Calculated properties

Crystal	Case	Functional	Remark	Result
GeH4 adsorbed on bare α-quartz SiO2(0001), closed by siloxane bridges	coverage 0.70 per nm², intact	RPBE-D3//r2SCAN+rVV10	not checked against measurements	adsorption energy, negative when adsorption is favourable -0.20 eV
H2O on the hydroxylated (-111) facet of monoclinic-phase HfO2 bearing both terminal (2.3 nm⁻²) and bridging (2.3 nm⁻²) OH	coverage 0.76 per nm², intact	RPA+rSE@PBEsol//r2SCAN+rVV10	not checked against measurements	adsorption energy, negative when adsorption is favourable -1.36 eV
Pt(MeCp)Me3 adsorbed on bare Mo(110)	coverage 0.89 per nm², intact	rev-vdW-DF2	the same calculation in r2SCAN+rVV10 missed its lab check; partly dissociated, with a bond stretched by over 18%	adsorption energy, negative when adsorption is favourable -3.61 eV
cyclic adsorbate cyclo[CH2CH2CH2CH2CH2] on a Ru(10-15) slab	-	rev-vdW-DF2	this method missed its lab check	surface binding energy of the adsorbate, E_b (negative if bound) -0.79 eV; energy of formation from CH4(g) and H2(g) 2.67 eV
CH4 on hydroxyl-covered rutile SnO2 (110) with μ1-OH and bridging OH densities of 4.7 and 4.7 nm⁻², respectively	coverage 0.78 per nm², intact	RPBE-D3//r2SCAN+rVV10	not checked against measurements; depends on the slab's thickness	adsorption energy, negative when adsorption is favourable -0.16 eV
HfCl4 at the mono-H-terminated Si(111) surface, one H per topmost Si	coverage 0.87 per nm², intact	HSE06-D3//r2SCAN+rVV10	not checked against measurements	adsorption energy, negative when adsorption is favourable -0.57 eV
acetic acid adsorbed on Si0.5Ge0.5(100)-(2×1), with one H on each dimer atom	coverage 0.82 per nm², intact	RPA@PBEsol//r2SCAN+rVV10	not checked against measurements; one random arrangement of the alloy; at best metastable, as a reacted form is lower in r2SCAN+rVV10	adsorption energy, negative when adsorption is favourable -0.29 eV
SiCl4 adsorbate on a clean amorphous Al2O3 substrate	coverage 0.90 per nm², intact	ωB97M-V//r2SCAN+rVV10	not checked against measurements; one small patch, and a learned potential made the glass; at best metastable, as a reacted form is lower in r2SCAN+rVV10	adsorption energy, negative when adsorption is favourable -0.71 eV
H2O2 on a-Si3N4 with 4.3 NH2 and 4.3 NH per nm²	coverage 0.86 per nm², intact	HSE06-D3//r2SCAN+rVV10	not checked against measurements; one small patch, and a learned potential made the glass; the surface is metastable, as it has a lower form	adsorption energy, negative when adsorption is favourable -0.98 eV